How well do first-principles methods describe Ni3Sn-type Mg3Cd?

Lattice constant a
- expt.: 6.306 Å (DO19)
- calculated, PBE0: 6.306 Å
- calculated, r2SCAN+rVV10: 6.274 Å
- calculated, r2SCAN+D3: 6.234 Å
- calculated, vdW-DF-cx: 6.264 Å
- calculated, HSE: 6.285 Å
- calculated, optB88-vdW: 6.27 Å
- calculated, vdW-DF3-opt2: 6.254 Å
- calculated, DFT-LDA: 6.18 Å
- calculated, BEEF-vdW: 6.338 Å
- calculated, optB86b-vdW: 6.259 Å
- calculated, OFR2: 6.2 Å
- calculated, vdW-DF2: 6.395 Å
- calculated, r²SCAN: 6.246 Å
- calculated, GGA-PBE: 6.302 Å

Formation energy
- expt.: -22.6 kJ/mol for CdMg3, or -0.0586 eV/atom (formation enthalpy, 298 K)
- expt.: -22 kJ/mol for Mg3Cd, or -0.058 eV/atom (formation enthalpy, D019)
- calculated, GGA-PBE: -0.078 eV/atom
- calculated, MS2: -0.076 eV/atom
- calculated, MACE-MPA-0 (machine-learned potential): -0.072 eV/atom
- calculated, r²SCAN: -0.077 eV/atom
- calculated, HSE: -0.071 eV/atom
- calculated, PBE0: -0.073 eV/atom
- calculated, GGA-PBEsol: -0.081 eV/atom
- calculated, AM05: -0.077 eV/atom
- calculated, r2SCAN+rVV10: -0.076 eV/atom
- calculated, DFT-LDA: -0.094 eV/atom
- calculated, optB88-vdW: -0.082 eV/atom
- calculated, BLYP: -0.076 eV/atom
- calculated, PET-MAD-S 1.6 (machine-learned potential): -0.073 eV/atom
- calculated, r2SCANh: -0.081 eV/atom

Lattice constant c
- expt.: 5.08 Å (Mg3Cd type)
- calculated, HSE: 5.12 Å
- calculated, r²SCAN: 5.037 Å
- calculated, r2SCANh: 4.973 Å
- calculated, DFT-LDA: 4.882 Å
- calculated, PBE0: 5.071 Å
- calculated, BLYP: 5.099 Å
- calculated, HSEsol: 5.072 Å
- calculated, GGA-PBE: 5.087 Å
- calculated, GGA-PBEsol: 4.962 Å
- calculated, BEEF-vdW: 5.142 Å
- calculated, LAK: 5.1 Å
- calculated, B3LYP: 5.094 Å
- calculated, revPBE: 5.09 Å
- calculated, vdW-DF-cx: 5.063 Å